Q: What does derived from HSE06, and from the study of self-trapping (r2SCAN, with the carrier's self-interaction removed), with any spin-orbit correction give for zircon-type tantalum borate?
A: The calculated band gap, with any spin-orbit shift, less the depth of the self-trapped electron's level is 4.38 eV.

Task: estimate the DFT-r2SCAN result for neutral V$_\text{Fe}$ in PdFeSb$_6$ in C2/m.
Answer: change of the net moment by a vacancy 0.00 μB